DFT results

Formula & Case & Functional & Remark & Change in work function on coating [eV] \\
\hline
clean Cu(100) single-crystal surface & ordered monolayer of the carboxylic acid C13H26O2 (R-COOH → RCOO* + ½ H2, R = dodecyl), areal density 3.94 nm⁻², 1-molecule supercell & optB88-vdW on rev-vdW-DF2 geometries & this kind of calculation missed its lab check; such changes were mostly too negative; noisy by about 0.05 eV & -0.85 \\
clean Mo(110) single-crystal surface & ordered monolayer of the carboxylic acid C9H18O2 (R-COOH → RCOO* + ½ H2, R = octyl), areal density 4.77 nm⁻², 1-molecule supercell & r²SCAN+rVV10 on rev-vdW-DF2 geometries & this kind of calculation missed its lab check; such changes were mostly too negative; a carboxylate has bent over, and binds through its carbon too & -0.94 \\
clean W(110) single-crystal surface & ordered monolayer of the phosphonic acid C4H11O3P (R-PO(OH)2 → RPO3H* + ½ H2, R = butyl), areal density 3.54 nm⁻², 1-molecule supercell & optB88-vdW on rev-vdW-DF2 geometries & this kind of calculation missed its lab check; such changes were mostly too negative; noisy by about 0.05 eV & -2.21 \\